Simulation summary

[r2SCAN meta-GGA] interstitial Zn in amorphous Si₄O₅N₂, charge 0, mean over cells' lowest sites (remark: this method missed its lab check; a learned potential made the glass): distance from Zn to its nearest atom = 2.61 Å
[DD-r2SCAN] 4H-SiC (P6₃mc), S dopant on a Si site, on the quasi-cubic site of Si, net spin 1 μB at charge +1 and 0 μB at charge 0 (remark: the same atoms are lower as another defect): transition level above valence band (+1/0) = 2.40 eV, transition level below conduction band (+1/0) = 1.10 eV; vs lab value: SiC (4H, P63mc): defect level below the conduction band 275 meV (for S, donor, shallower level, assigned to hexagonal site, Hall effect), defect level below the conduction band 275 meV, or 0.275 eV (for S, donor, hexagonal site (assignment uncertain), Hall effect)
[r2SCAN ΔSCF on HSE06 geometries] SiO₂ on the polar planes of SiC (4H polytype, model 4), Si atom (bonded to 4 C at 1.85 to 1.89 Å; 1.9 Å from the defect's centre; 1.4 Å into the 4H-SiC from the interface at the C face (000-1) of 4H-SiC) at a C dangling bond (backed by three Si) (charge 0; spin moment 1 μB; 0.9 Å into the 4H-SiC from the interface at the C face (000-1) of 4H-SiC) in a stack (remark: atoms' shifts narrowly missed their lab check; one small model of the interface; the mean of any spin-split line; the frozen core made Si's shifts 12% too large in test molecules): core-level Si 2p binding-energy shift (relative to the same atom without the defect) = -0.08 eV
[ωB97M-V//r2SCAN+rVV10] AlMe3 adsorbed on bare monoclinic HfO2(001), coverage 0.95 per nm², reacted: split into AlC2H6 (on Hf and O) and CH3 (on Hf), 1 Al-C bond opened (remark: not checked against measurements; counts from the monomer, though the vapour can be largely dimers; the surface is metastable, as it has a lower form; other products may be lower): reactive adsorption energy from the gas (negative if exothermic) = -3.85 eV